DFT results

Ti3Ni4Zn2 [P-3m1, trigonal] by r²SCAN => lightness (L*) 78, color coordinate a* -1, b* coordinate in CIELAB colour space -4, chroma C* 4